| Compound | Case | Method | Remark | Result |
|---|---|---|---|---|
| 2-atom Sb cluster on the Mo(110) surface | lowest-energy structure lying parallel to the surface | r2SCAN+rVV10 | - | shortest Sb-Sb distance within the cluster 3.38 Å; shortest distance to a surface Mo atom 2.70 Å; net Bader charge on the cluster -0.65 e; net Hirshfeld spin moment on the cluster 0.0 μB; adhesion energy against the free cluster frozen in this shape (positive if bound) 8.35 eV |
| amorphous Si3N4 with 4.3 NH2 and 4.3 NH per nm² | reaction N-H* + MoOF4 → N-MoF4(OH)*, 1.16 nm² cell | r2SCAN+rVV10 | its edge-sharing tetrahedra may be unusually reactive; one patch of a glass that a learned potential made; the slab has a lower form | length of the new H-O bond in the product 0.97 Å; length of the new Mo-N bond in the product 1.91 Å |
| Cl at the Σ13 (320)[001] symmetric tilt grain boundary in fcc Cu | one solute atom per 0.69 nm² | DFT-r2SCAN | only its sign was checked against measurements | Rice-Wang change in the work of separation per solute atom (negative if embrittling) (solute left where the cleavage finds it) -2.64 eV; change in the work of separation per area (solute left where the cleavage finds it) -0.61 J/m² |
| a Si dangling bond (backed by three O) near the interface of SiO2 on Si0.75Ge0.25(110) strained to Si | 4.3 Å into the amorphous SiO2 from interface 2, Fermi level at the VBM of Si0.75Ge0.25, against H2 molecules | DFT-r2SCAN | one site in one model; a lower electronic state wasn't relaxed; not checked against measurements | formation energy from the H-passivated site (charge -1) 3.27 eV |
| the gas-phase ion-pair formation e⁻ + InMe2(GeH3) → InMe(GeH3)⁺ + CH3⁻ + e⁻ | - | B2GP-PLYP-D3(BJ)//ωB97X-D3(BJ) | not checked against measurements | thermochemical threshold energy at 0 K 8.50 eV |
| 2H-MoSe2 | La_Mo, growth conditions chosen to minimise the dopant's formation energy, chemical potentials of -5.51 eV (La) and -1.67 eV (Mo) referenced to the elements | r2SCAN+rVV10 with HSE06 band edges | not converged with the cell's size; not checked against measurements | formation energy with Fermi level at valence band top (charge 0) 5.04 eV |
| Cu2O(100) with 5.6 bridging OH per nm² (a model of copper's native oxide) | reaction Ru(EtCp)2 → C14H17Ru* + H* (by C-H scission, and then H2O leaves to the gas; Ru(EtCp)2 = bis(ethylcyclopentadienyl)ruthenium) at a full inhibitor layer of acetylacetone (enol) (bound by Hacac + OH* → C5H7O2* + H2O; 2.8 per nm²), less one molecule per cell,, 1.43 nm² cell, gas at 10 Pa | transition-state theory on optB88-vdW//r2SCAN+rVV10 | not checked against measurements; with estimated vibrations | Arrhenius activation energy of the reaction from the adsorbed state (250 °C) 1.41 eV; log10 of the rate constant of the reaction from the adsorbed state in s⁻¹ (250 °C) -0.1; log10 of the reverse rate constant in s⁻¹ (250 °C) 5.1; log10 of the reaction probability per collision (250 °C) -8.8 |
| polar orthorhombic (Pca21) Hf0.5Zr0.5O2 with Ce on 6.25% of the cation sites | (001) film at +2% biaxial strain, one quasi-random Hf15Zr15Ce2O64 cell | r2SCAN+rVV10 | - | density 7.944 g/cm³; effective polar phonon frequency 279 cm-1 |
| reaction WCp2* → W(Cp)* + (Cp)* on W(110) | - | r2SCAN+rVV10//rev-vdW-DF2 | the same calculation in rev-vdW-DF2 missed its lab check | activation barrier from the adsorbed reactant 1.01 eV |
| amorphous In-Ga-Zn oxide (In:Ga:Zn = 2:1:2) | O atom (neighbours Zn at 2.05 Å (which has 4 O), In at 2.16 Å (5 O), In at 2.28 Å (5 O), In at 2.38 Å (5 O); 2.35 Å from the defect) with the most spin in its sphere at interstitial H (charge 0; as H on metal; nearest metals Zn at 1.7 Å, In at 2.0 Å, Zn at 3.1 Å, In at 3.2 Å and Ga at 3.3 Å) | HSE06 on r2SCAN geometries | a learned potential made the glass; the structure isn't a minimum in HSE06; this form is never the stable one in HSE06 | isotropic ¹⁷O hyperfine coupling -29.0 MHz; principal ¹⁷O hyperfine value (smallest in size) 8.0 MHz; principal ¹⁷O hyperfine value (middle in size) 9.0 MHz; principal ¹⁷O hyperfine value (largest in size) -104 MHz |
| low-density a-InGaZnO4 (ρ = 5.53 g/cm³) | O atom (bonded to 2 In and 2 Ga; to 1 In and 2 Ga without the defect; 2.83 Å from the defect) at interstitial H (charge -1; as a hydroxyl; nearest metals Ga at 2.4 Å, Ga at 2.5 Å, Zn at 2.5 Å, Zn at 2.7 Å and In at 2.9 Å) | HSE06 on r2SCAN geometries | such values missed their lab check; a learned potential made the glass; metals trap two of the electrons, and in HSE06 such forms are almost never as stable as charge +1; includes a lasting rearrangement of the glass; the sign means little, as η is near 1 | quadrupole coupling C_Q of ¹⁷O 2.52 MHz |
| clean AlN(10-10) slab | O atom (in C5H7O2; bonded to C, and to Al of the surface; O-C 1.41 Å, O-surface Al 1.76 Å) of reacted acetylacetone (enol) (split into C5H7O2 (on Al and N) and H (on N)), adsorbate coverage of 1.08 per nm² | PBEsol ΔSCF on r2SCAN+rVV10 geometries | its lab check passed, but had no case like this; other products may be lower | core-level O 1s binding energy (from the vacuum level of the adsorbate-free surface, calibrated to one measured line) 535.52 eV |